First-principles data

r2SCAN+rVV10 gives CuTiO2(TeO3) (space group P-1) a largest atom-resolved magnetic moment of 0.66 μ_B, a μ0M of 0.00 T and an energy by which FM order is favored over the best competing order of -3 meV per magnetic atom.
r2SCAN+U gives ZnPtCrO3 (space group P3m1) a density of 8.74 g/cm³, a decomposition energy (negative if stable) of 82 meV atom⁻¹ and a N(EF) of 0.08 per eV per atom.
DFT (r2SCAN) gives Au2Ga3Al(104) (space group P4/mmm, tetragonal) a surface energy γ of 0.9 J/m^2.
hybrid DFT (HSE06) gives KLiLa5MoTc4O18 (space group Pc, monoclinic) a density of 6.70 g/cm³ and a decomposition energy (negative if stable) of 29 meV atom⁻¹.